bare WC(0001), ending in W, ordered monolayer of the carboxylic acid C5H10O2 (R-COOH → RCOO* + ½ H2, R = butyl)
functional: optB88-vdW on rev-vdW-DF2 geometries
remark: not checked against measurements; a small difference, which magnifies errors; at one density or more, a carboxylate has bent over, and binds through its carbon too
reaction energy per added molecule (on going from 3.90 to 4.55 per nm², negative if favourable): -2.3 eV
reaction energy per added molecule (on going from 4.55 to 5.47 per nm², negative if favourable): -3.4 eV

initial complex formed between VCl4 and H2O2 in the gas phase before protolytic cleavage to V(OOH)Cl3 and HCl, S = 1/2
functional: ωB97X-D3(BJ)
V-Cl distance (bond that the reaction breaks): 2.18 Å
V-Cl Mayer bond order (bond that the reaction breaks): 1.05
H-O distance (bond that the reaction breaks): 0.98 Å
H-O Mayer bond order (bond that the reaction breaks): 0.93
V-O distance (bond that the reaction forms): 2.27 Å
V-O Mayer bond order (bond that the reaction forms): 0.34

CCHCHC* → CHCHC* + C* on Pt(111)
functional: harmonic transition-state theory on optB88-vdW//rev-vdW-DF2
remark: the same calculation in rev-vdW-DF2 missed its lab check on barriers
log10 of the forward rate constant in s⁻¹ (200 °C): -5.7
log10 of the forward rate constant in s⁻¹ (300 °C): -2.4
log10 of the forward rate constant in s⁻¹ (400 °C): 0.0
log10 of the backward rate constant in s⁻¹ (300 °C, per site at unit coverages): 1.5

cation-deficient wurtzite Zn0.67Mg0.33O with 4.17% of cation sites vacant to compensate La on 8.33% of cation sites, zero stress, single Zn26Mg16La4O48 SQS, homogeneous polarization switching via the nonpolar h-BN-like phase
functional: HSE06 on r²SCAN+rVV10 geometries
remark: includes an atom's hop to another site
calculated band gap (at the transition state): 3.2 eV

single Co adatom on fcc Co(111)
functional: r²SCAN+rVV10
remark: this method missed its lab check on barriers
hopping diffusion barrier in the easiest direction: 0.046 eV

gas-phase ligand-exchange reaction WO(CH3)3Cl + Al(CH3)3 → WO(CH3)4 + Al(CH3)2Cl
functional: transition-state theory with Eckart tunneling on ωB97M-V//ωB97X-D3(BJ)
remark: not checked against measurements; overstated, as the saddle lies below the reactants
log10 of the rate constant in cm³ molecule⁻¹ s⁻¹ (100 °C, high-pressure limit): -11.0
log10 of the rate constant in cm³ molecule⁻¹ s⁻¹ (200 °C, high-pressure limit): -12.1
log10 of the rate constant in cm³ molecule⁻¹ s⁻¹ (300 °C, high-pressure limit): -12.9
log10 of the rate constant in cm³ molecule⁻¹ s⁻¹ (400 °C, high-pressure limit): -13.3

an As vacancy near the interface of pseudomorphic In0.5Ga0.5As on InP(001), 0.8 Å into the In0.5Ga0.5As from interface 1
functional: r2SCAN meta-GGA
remark: one site in one model; shallow levels aren't counted
stable charge across the gap of In0.5Ga0.5As: 1 e

the gas-phase protolysis GeH4 + CH3C(O)OH → GeH3OC(CH3)(O) + H2
functional: transition-state theory with Eckart tunneling on PBE0-D3(BJ)//ωB97X-D3(BJ)
remark: the same calculation in ωB97M-V missed its lab check on rates
log10 of the rate constant in cm³ molecule⁻¹ s⁻¹ (100 °C, high-pressure limit): -32.3
log10 of the rate constant in cm³ molecule⁻¹ s⁻¹ (200 °C, high-pressure limit): -28.3
log10 of the rate constant in cm³ molecule⁻¹ s⁻¹ (300 °C, high-pressure limit): -25.6
log10 of the rate constant in cm³ molecule⁻¹ s⁻¹ (400 °C, high-pressure limit): -23.7

clean Ir(111) surface, band of the Hf-N stretch of N bonded to two C and Hf (mixed with the rock of CH3 bonded to N; one mode per cell) at the reacting site after the step Hf(NMe2)4 → Hf(NMe2)3* + NMe2*, slab model with a cell area of 1.0 nm²
functional: r²SCAN+rVV10
remark: such values missed their lab check in r2SCAN+rVV10; the product may have lower forms
harmonic wavenumber: 521 cm-1
harmonic wavenumber with D in place of H: 459 cm-1

monoclinic zirconium(IV) oxide (space group P21/c), substitutional C impurity at the O site, oxygen site having 3 zirconium neighbours, mean distance 2.09 Å, excess of spin-up over spin-down worth 1 μB at charge +3 and 2 μB at charge +2
functional: r2SCAN meta-GGA
remark: it has rearranged away from the named sites; one charge is never the lowest (negative U); the spin is unsure; such values missed their lab check
relaxation energy (charge +3, from the geometry of charge +2): 1.89 eV

transition state in the aqueous oxidation of the Ge-Ge bond of GeH3-GeH3 (a cluster model of germanium) by H2O2 with HF, 3 further explicit waters, etchant at 1 mol/L, its parts already together, one-step oxidation; at this point: 2 Ge-O bonds form, Ge-Ge breaks, O-O breaks and H transfer
functional: B3LYP-D4/C-PCM
Ge-Ge distance (bond to the leaving group): 2.615 Å
magnitude of the imaginary frequency: 713 cm-1
Ge-O distance (forming bond): 2.390 Å
angle between the forming bond and the bond to the leaving group: 57 degrees

4H-carborundum, H in an interstitial position adjacent to a substitutional Ge impurity at the Si site, at the k site of Si, total magnetic moment 1 μ_B for q = 0 and 0 μ_B for q = -1
functional: HISS
remark: one charge is never the lowest (negative U); the pair isn't bound at some charges; such values missed their lab check
vertical emission energy if radiative (electron capture at charge 0): 1.37 eV
vertical photoionization energy (electron release from charge -1): 2.94 eV
vertical emission energy if radiative (hole capture at charge -1): 0.74 eV
vertical photoionization energy (hole release from charge 0): 2.32 eV